First-principles data

At the optB86b-vdW level, Al2 Cu1 Ni1 Pt2 Ti2 (space group P-4m2, no. 115) shows a density of states N(E) averaged over approximately EF ± 0.2 eV of 0.646 states/eV per atom.
At the HSE03 level, Al1 Li8 (space group I4/mmm, no. 139) (remark: doubtful) shows a density of states N(E) averaged over approximately EF ± 0.2 eV of 0.357 states/eV per atom.
At the rSCAN level, heazlewoodite (Ni3S2) shows a density of states N(E) averaged over approximately EF ± 0.2 eV of 0.398 states/eV per atom.
According to LDA, NbAuLi (space group Cmme) (at 12 GPa) has a density of states N(E) averaged over approximately EF ± 0.2 eV of 0.518 states/eV per atom.
According to BEEF-vdW, Mg1 Pt2 Sr1 Ti1 (space group I-4m2, no. 119) has a density of states N(E) averaged over approximately EF ± 0.2 eV of 0.905 states/eV per atom.
At the PBEsol level, Al2 Cd1 La1 Zn1 (space group I-4m2, no. 119) shows a density of states N(E) averaged over approximately EF ± 0.2 eV of 0.302 states/eV per atom, an arithmetic mean of the Voigt and Reuss shear moduli of 46.04 GPa, an E_VRH of 114.3 GPa, an elastic stiffness constant C11 of 124.5 GPa, an elastic stiffness constant C12 of 37.11 GPa and an elastic stiffness constant C13 of 54.47 GPa.
According to SCAN, TaO (space group R-3m) (at 4 GPa) has a density of states N(E) averaged over approximately EF ± 0.2 eV of 0.392 states/eV per atom and an average Fermi velocity of 8.350 10⁵ m/s.
At the HSE06 level, Au1 Ca4 Cu1 (space group I422, no. 97) (+2% biaxial strain parallel to (001), zero out-of-plane strain) shows a density of states N(E) averaged over approximately EF ± 0.2 eV of 0.597 states/eV per atom, an energy relative to the unstrained structure of 5.738 meV atom⁻¹ and a mean biaxial stress (tension positive) of 1.344 GPa.